Computed values

Within r²SCAN, a Zn atom (bonded to 4 O; to 5 O without the defect; 3.50 Å from the defect) at an O vacancy holding two H (charge 0; as two H on metals; the missing O was bonded to 1 In, 1 Ga and 1 Zn; nearest metals Zn at 2.1 Å, In at 2.1 Å, Zn at 2.7 Å, Ga at 3.0 Å and Ga at 3.1 Å) in amorphous InGaZnO4 (cooled at 3 K/ps) (remark: not checked against measurements; a learned potential made the glass; with the core hole its sign may differ) is found to have a Zn 1s XPS binding energy shift (initial-state approximation) referenced to the mean of all Zn sites in the defect-free film of -0.48 eV and a Zn 1s binding energy shift in the initial-state approximation, relative to the same atom without the defect of -0.39 eV.

A Zn atom (with a share of the trapped electrons; neighbours O at 1.97, 1.99 and 2.14 Å; nearest metal Zn at 2.54 Å; 1.82 Å from the defect) at an O vacancy (charge 0; the missing O was bonded to 1 In and 3 Zn; nearest metals Zn at 1.4 Å, Zn at 1.8 Å, In at 2.0 Å, Zn at 2.5 Å and Zn at 3.1 Å) in amorphous oxide of In and Zn in the atomic ratio 1:3 was studied in r²SCAN (remark: not checked against measurements; a learned potential made the glass; the structure isn't a minimum in HSE06; with the core hole its sign may differ), where its Zn 1s XPS binding energy shift (initial-state approximation) referenced to the mean of all Zn sites in the defect-free film equals 0.99 eV and its Zn 1s binding energy shift in the initial-state approximation, relative to the same atom without the defect equals 0.70 eV.

Within r²SCAN, a Zn atom (neighbours O at 1.92, 1.99 and 2.00 Å; H at 1.58 Å; nearest metal In at 3.02 Å; 1.58 Å from the defect) at an O vacancy holding one H (charge -1; as H on metal; the missing O was bonded to 1 In, 1 Ga and 2 Zn; nearest metals Zn at 1.6 Å, In at 2.0 Å, In at 2.2 Å, Zn at 2.3 Å and Ga at 3.0 Å) in amorphous In-Ga-Zn-O (In:Ga:Zn = 4:2:3) (remark: not checked against measurements; a learned potential made the glass; it may ionize in a larger cell; metals trap two of the electrons, and in HSE06 such forms are almost never as stable as charge +1; without the cell's charged background, about 0.2 eV higher per unit of positive charge; with the core hole its sign may differ) is found to have a Zn 1s XPS binding energy shift (initial-state approximation) referenced to the mean of all Zn sites in the defect-free film of 0.24 eV and a Zn 1s binding energy shift in the initial-state approximation, relative to the same atom without the defect of -0.04 eV.

A Zn atom (bonded to 4 O; 2.87 Å from the defect) at interstitial H (charge -1; as H on metal; nearest metals Zn at 1.6 Å, Ga at 2.4 Å, Zn at 2.8 Å, Zn at 2.9 Å and Zn at 3.0 Å) in amorphous In-Ga-Zn oxide (In:Ga:Zn = 1:3:6) was studied in r²SCAN (remark: not checked against measurements; a learned potential made the glass; usually not the lowest form at this charge; without the cell's charged background, about 0.2 eV higher per unit of positive charge; with the core hole its sign may differ), where its Zn 1s XPS binding energy shift (initial-state approximation) referenced to the mean of all Zn sites in the defect-free film equals 0.04 eV and its Zn 1s binding energy shift in the initial-state approximation, relative to the same atom without the defect equals 0.07 eV.

Within r²SCAN, a Zn atom (bonded to 4 O; 3.19 Å from the defect) at interstitial H (charge -1; as a hydroxyl; nearest metals Ga at 2.5 Å, In at 2.5 Å, In at 2.6 Å, In at 2.7 Å and Zn at 2.8 Å) in amorphous In-Ga-Zn-O (In:Ga:Zn = 1:1:4) (remark: not checked against measurements; a learned potential made the glass; it may ionize in a larger cell; metals trap two of the electrons, and in HSE06 such forms are almost never as stable as charge +1; includes a lasting rearrangement of the glass; without the cell's charged background, about 0.2 eV higher per unit of positive charge; with the core hole its sign may differ) is found to have a Zn 1s XPS binding energy shift (initial-state approximation) referenced to the mean of all Zn sites in the defect-free film of 0.10 eV and a Zn 1s binding energy shift in the initial-state approximation, relative to the same atom without the defect of -0.07 eV.

A Zn atom (bonded to 4 O; to 3 O without the defect; 3.60 Å from the defect) at interstitial H (charge -1; as H on metal; nearest metals Ga at 1.6 Å, Zn at 2.1 Å, Zn at 3.0 Å, In at 3.2 Å and Zn at 3.3 Å) in amorphous In-Ga-Zn oxide (In:Ga:Zn = 1:1:2) was studied in r²SCAN (remark: not checked against measurements; a learned potential made the glass; usually not the lowest form at this charge; includes a lasting rearrangement of the glass; without the cell's charged background, about 0.2 eV higher per unit of positive charge; with the core hole its sign may differ), where its Zn 1s XPS binding energy shift (initial-state approximation) referenced to the mean of all Zn sites in the defect-free film equals -0.04 eV and its Zn 1s binding energy shift in the initial-state approximation, relative to the same atom without the defect equals -0.51 eV.

Within r²SCAN, a Zn atom (bonded to 4 O; 2.82 Å from the defect) at interstitial H (charge +1; as a hydroxyl; nearest metals Zn at 2.6 Å, Ga at 2.7 Å, Zn at 2.8 Å, Zn at 2.8 Å and In at 2.9 Å) in amorphous In-Ga-Zn oxide (In:Ga:Zn = 5:1:6) (remark: not checked against measurements; a learned potential made the glass; without the cell's charged background, about 0.2 eV higher per unit of positive charge; with the core hole its sign may differ) is found to have a Zn 1s XPS binding energy shift (initial-state approximation) referenced to the mean of all Zn sites in the defect-free film of -0.52 eV and a Zn 1s binding energy shift in the initial-state approximation, relative to the same atom without the defect of 0.15 eV.